Computed values

When Zr_Al in wurtzite aluminum nitride (charge 0, spin 1/2, about Cs symmetry, nucleus: Al with 4 N at 1.87 to 1.92 Å, 3.01 Å from the atom with the most spin) is calculated with PBEsol on HSE06 geometries, the quadrupole coupling eQVzz/h of ²⁷Al is -2.58 MHz and the net spin on the atom (in its Voronoi cell) is 0.015 electrons.